{"formula": "Al2O3", "case": "recoiling O atom, corundum structure, PKA coordinated by 4 Al, 190-atom supercell at 0 K, recoil direction [-0.77 -0.23 1 0.05], 53° from the direction to a bonded neighbor, impact parameter 0.6 Å with the O atom 2.5 Å ahead", "xc": "r2SCAN molecular dynamics", "remark": "this method missed its lab check in oxides", "threshold displacement energy (for any lasting damage) [eV]": 23.7, "threshold displacement energy (for a Frenkel pair, not necessarily of the struck atom) [eV]": 23.7}